DFT results

a-SiO2 with an OH site density of 4.1 sites/nm², reaction O-H* + Si(NCO)4 → O-Si(NCO)3* + HNCO, 1.45 nm² cell, gas at 10 Pa
functional: transition-state theory on optB88-vdW//r2SCAN+rVV10
remark: not checked against measurements; one patch of a glass that a learned potential made; the slab has a lower form
Arrhenius activation energy for desorption of the gaseous product at 250 °C: 0.50 eV
decadic logarithm of the rate constant for release of the gaseous product from the surface in s⁻¹ at 250 °C: 12.0

amorphous Si3N4 surface with 4.3 NH2 nm⁻² and 4.3 NH nm⁻², reaction N-H* + HfCl4 → N-HfCl3* + HCl, 1.16 nm² cell, gas at 10 Pa
functional: transition-state theory on HSE06-D3(BJ)//r2SCAN+rVV10
remark: not checked against measurements; its edge-sharing tetrahedra may be unusually reactive; one patch of a glass that a learned potential made; the slab has a lower form
Arrhenius activation energy for desorption of the gaseous product at 250 °C: 0.44 eV
decadic logarithm of the rate constant for release of the gaseous product from the surface in s⁻¹ at 250 °C: 11.6

a-HfO2 with an OH site density of 6.7 sites/nm², reaction [C6H6N]* + HfCp2Cl2 → Cl* + [C6H6N]Hf(C5H5)2Cl (HfCp2Cl2 = dichlorobis(cyclopentadienyl)hafnium) at a full inhibitor layer of aniline (bound by aniline + OH* → C6H6N* + H2O; 4.2 per nm²), less one molecule per cell,, 1.19 nm² cell, gas at 10 Pa
functional: transition-state theory on r2SCAN+rVV10
remark: not checked against measurements; one patch of a glass that a learned potential made; with estimated vibrations
Arrhenius activation energy for desorption of the gaseous product at 250 °C: 1.23 eV
log10 of the attempt frequency for desorption of the volatile product in s⁻¹ at 250 °C: 17.9
decadic logarithm of the rate constant for release of the gaseous product from the surface in s⁻¹ at 250 °C: 6.0

native oxide of tungsten, modeled as amorphous WO3 with 4.1 OH per nm², reaction O-H* + Hf(MeCp)2Me2 → O-Hf(MeCp)2Me* + CH4 (Hf(MeCp)2Me2 = dimethylbis(methylcyclopentadienyl)hafnium), 1.46 nm² cell, gas at 10 Pa
functional: transition-state theory on HSE06-D3(BJ)//r2SCAN+rVV10
remark: not checked against measurements; one patch of a glass that a learned potential made
Arrhenius activation energy for desorption of the gaseous product at 250 °C: 0.09 eV
decadic logarithm of the rate constant for release of the gaseous product from the surface in s⁻¹ at 250 °C: 12.4

a-Ta2O5 with an OH site density of 4.7 sites/nm², reaction O-H* + MoF6 → O-MoF5* + HF, 1.27 nm² cell, gas at 10 Pa
functional: transition-state theory on rev-vdW-DF2//r2SCAN+rVV10
remark: not checked against measurements; one patch of a glass that a learned potential made; other bonds change too; the slab has a lower form
Arrhenius activation energy for desorption of the gaseous product at 250 °C: 0.37 eV
decadic logarithm of the rate constant for release of the gaseous product from the surface in s⁻¹ at 250 °C: 12.0

clean Ru(0001) surface, reaction [C4H9S]* + AlCl3 → Cl* + [C4H9S]AlCl2 at a full inhibitor layer of butanethiol (bound by BuSH → C4H9S* + ½ H2; 5.7 per nm²), 1.57 nm² cell, gas at 10 Pa
functional: transition-state theory on r2SCAN+rVV10
remark: not checked against measurements; the separated products may be too high; with estimated vibrations
Arrhenius activation energy for desorption of the gaseous product at 250 °C: 0.69 eV
log10 of the attempt frequency for desorption of the volatile product in s⁻¹ at 250 °C: 19.2
decadic logarithm of the rate constant for release of the gaseous product from the surface in s⁻¹ at 250 °C: 12.6

amorphous Al2O3 with 7.2 OH per nm², reaction O-H* + Si2H6 → O-SiH3* + SiH4, 1.11 nm² cell, gas at 10 Pa
functional: transition-state theory on rev-vdW-DF2//r2SCAN+rVV10
remark: not checked against measurements; one patch of a glass that a learned potential made; other bonds change too; the slab has a lower form
Arrhenius activation energy for desorption of the gaseous product at 250 °C: 0.14 eV
decadic logarithm of the rate constant for release of the gaseous product from the surface in s⁻¹ at 250 °C: 12.2

a-TiO2 with an OH site density of 4.1 sites/nm², reaction O-H* + Mo(MeCp)(CO)2(NO) → O-Mo(CO)2(NO)* + MeCpH (Mo(MeCp)(CO)2(NO) = dicarbonyl(methylcyclopentadienyl)(nitrosyl)molybdenum), 1.46 nm² cell, gas at 10 Pa
functional: transition-state theory on optB88-vdW//r2SCAN+rVV10
remark: not checked against measurements; one patch of a glass that a learned potential made
Arrhenius activation energy for desorption of the gaseous product at 250 °C: 1.10 eV
decadic logarithm of the rate constant for release of the gaseous product from the surface in s⁻¹ at 250 °C: 6.7

bare Co(0001), reaction C6H6N* + H2O → aniline + OH* at a full inhibitor layer of aniline (bound by aniline → C6H6N* + ½ H2; 2.0 per nm²), 1.47 nm² cell, gas at 10 Pa
functional: transition-state theory on rev-vdW-DF2//r2SCAN+rVV10
remark: r2SCAN+rVV10 missed its lab check on layers' densities and losses; the reference surface isn't in its lowest form; with estimated vibrations
Arrhenius activation energy for desorption of the gaseous product at 250 °C: 1.34 eV
decadic logarithm of the rate constant for release of the gaseous product from the surface in s⁻¹ at 250 °C: 6.1